Simulation summary

formula  system  functional  remark  q_Bader(attacked Ti) [e]  net Bader charge on the departing O [e]  Bader charge of the nitrogen from the molecule [e]  AIM charge on the hydrogen atom being transferred [e]
non-crystalline SrTiO3  reaction Ti-O + NH3 → Ti-NH2 + H-O of one molecule with one Ti-O bond, at one 1.83 Å bond picked as typical, with the attacked Ti bonded to 5 O, and the leaving O to 2 Ti and 2 Sr at angles of 90°, 94° and 129° to the bond, with the molecule beside it, before it reacts  r²SCAN+rVV10  a learned potential made the glass; other bonds change too  2.22  -1.31  -1.36  0.47